Pt2Sn3 (space group R-3c) by r2SCAN meta-GGA => lattice constant a 6.838 Å, lattice constant c 16.99 Å, density 10.81 g/cm³, mean distance to the nearest neighbour 2.649 Å, shortest distance between two atoms 2.649 Å
ZnMn$_{2}$SnO$_{6}$ (space group R3), substitutional N on the O site (N$_\text{O}$) (3-fold site), substituted fraction x = 1/24 by HSE06 hybrid DFT => calculated gap between filled and empty levels 0.443 eV, net spin moment of the cell 31 μB, largest spin moment on one atom 4.434 μB
Pt$_{2}$Cu (space group Pnma), (100) surface plane, 7.6 Å slab by r2SCAN meta-GGA => work function 5.38 eV
Sn$_{5}$Ge$_{8}$Si (space group Imm2), substitutional Al on the Ge site (Al$_\text{Ge}$) (site 6 of 8), substituted fraction x = 1/16 by DFT (PBEsol) => density of states within about 0.4 eV of the Fermi level 0.141 states/eV per atom
TiTa$_{2}$B$_{4}$ (space group Immm), substitutional W on the Ta site (W$_\text{Ta}$), substituted fraction x = 1/10 by MACE-MPA-0 (machine-learned potential) => substitution energy 0.51 eV
Zr$_{2}$TiS$_{4}$Se$_{2}$ (space group Cm) by r²SCAN+D3(BJ) (remark: doubtful) => electron effective mass 0.70 electron masses
Bi$_{2}$Sb$_{2}$Te$_{3}$ (space group R-3m), (11-20) surface plane, 6.6 Å slab by HISS => work function 4.77 eV
TiRuFeGe (space group F-43m), (110) surface plane, 4.2 Å slab by TASK (remark: doubtful) => largest spin moment on one atom 2.696 μB
MnCo$_{4}$Ni$_{2}$ (space group Cm) by PET-OMat-S (machine-learned potential) => volume 10.8 Å³ per atom
Al$_{2}$Nb$_{2}$C$_{3}$ (space group C2/m) by PET-OMAD-S (machine-learned potential) => shear modulus (Hill average) 87.26 GPa, Young's modulus (Hill average) 225.0 GPa, highest zone-centre vibration of the computed cell 703.4 cm⁻¹, Poisson's ratio (Hill average) 0.289, longitudinal speed of sound in a polycrystal 7.229 km/s, transverse speed of sound in a polycrystal 3.938 km/s
SnPo (space group F-43m), (110) surface plane, 12.7 Å slab by DFT (PBEsol) (remark: doubtful: the cells may differ in a second way, such as a distortion that only some of them made, so their differences needn't come from the stated change) => surface energy 0.05 J/m²
Zr$_{5}$AlPb$_{2}$ (space group I4/mcm), (101) surface plane, 7.4 Å slab by HSEsol (remark: doubtful: it includes the strain energy of another functional's geometry) => surface energy 1.75 J/m²
IrGe4 (space group P3121), In substituting for Ge (site 2 of 3), 1 in 24 by r2SCAN meta-GGA => lattice constant a 6.253 Å, lattice constant c 7.848 Å, mean distance from the doped site to its 4 nearest neighbours 2.709 Å, change in volume per atom 1.437 %
Sr$_{2}$OTe (space group P4/nmm) by r2SCAN meta-GGA => lattice constant a 4.783 Å, lattice constant c 9.528 Å
Mg$_{2}$CuInS$_{4}$ (space group I-42m), (100) surface plane, 14.0 Å slab by r2SCAN meta-GGA => surface energy 1.24 J/m²
LaYRu2Si2 (space group P4mm) by vdW-DF-cx => density of states within about 0.4 eV of the Fermi level 0.650 states/eV per atom
MgGdIn (space group P-62m), neutral Ar interstitial defect (Ar$_\text{i}$), 27-atom host supercell by DFT (PBEsol) (remark: doubtful: the average over energy may be far from the value at the Fermi level itself, and can even change the other way) => density of states within about 0.4 eV of the Fermi level 1.375 states/eV per atom, spin polarisation near the Fermi level -63.20 %
hexagonal Cr$_{2}$N, (10-10) surface plane, 12.3 Å slab by DFT (PBEsol) => density of states within about 0.2 eV of the Fermi level 0.955 states/eV per atom
In$_{3}$Bi$_{3}$Se$_{8}$ (space group R-3m) by HSE06 hybrid DFT (remark: doubtful: it includes the strain energy of another functional's geometry) => formation energy -0.42 eV per atom
Mg2ScZn (space group P4mm), (110) surface, 8.9 Å film by vdW-DF (remark: doubtful: it includes the strain energy of another functional's geometry) => surface energy 0.98 J/m²
AgAlTe$_{2}$ (space group I-42d), substitutional Hg on the Ag site (Hg$_\text{Ag}$), substituted fraction x = 1/8 by rMS-RPBEl (remark: doubtful) => net spin moment of the cell 0.500 μB, largest spin moment on one atom 0.119 μB
Mo$_{2}$WPt$_{6}$Cu$_{2}$Ni (space group Amm2) by r²SCAN+rVV10 => volume 14.1 Å³ per atom
MoIr6Rh (space group P-6m2), neutral Rh-on-Ir antisite (site 1 of 2), 24-atom cell by DFT (PBEsol) => density of states within about 0.4 eV of the Fermi level 0.988 states/eV per atom
Sb$_{2}$AsS$_{2}$ (space group C2/m), substitutional Si on the As site (Si$_\text{As}$), substituted fraction x = 1/6 by SOGGA => calculated widest gap near the Fermi level 0.235 eV, calculated gap between filled and empty levels 0.000 eV
orthorhombic CaVO$_{3}$ (space group Pnma) by HISS => calculated band gap 0.00 eV
SrZnO$_{2}$ (space group R-3m), (11-20) surface plane, 3.8 Å slab by HSE06 hybrid DFT => mean distance to the nearest neighbour 1.897 Å, distance between the film's outermost nuclei 2.125 Å, shortest distance between two atoms 1.743 Å
SnZrS$_{3}$ (space group Pnma) by DFT (PBEsol) => formation energy -1.17 eV per atom
HfGeSi$_{2}$O$_{8}$ (space group Immm) by r²SCAN+rVV10 => calculated widest gap near the Fermi level 3.285 eV, calculated gap between filled and empty levels 3.285 eV
Mg$_{2}$Hf$_{3}$TiO$_{10}$ (space group Cm) by HSE06 hybrid DFT => calculated band gap 4.99 eV
ScHfZrAl$_{3}$ (space group Imm2) by r²SCAN+SOC => density of states within about 0.4 eV of the Fermi level 0.696 states/eV per atom
chalcopyrite ZnSnAs$_{2}$, substitutional Au on the Sn site (Au$_\text{Sn}$), with 10% gold by r²SCAN+D3(BJ) (remark: doubtful: the moment doesn't fit the electron count, so bands are partly filled on this k-mesh) => net spin moment of the cell 0.750 μB, largest spin moment on one atom 0.098 μB
Cu$_{2}$PtC$_{6}$N$_{8}$H$_{6}$ (space group P-3m1), neutral antisite C on the Cu sublattice (C$_\text{Cu}$), 69-atom host supercell by TASK => net spin moment of the cell 0.996 μB, largest spin moment on one atom 0.540 μB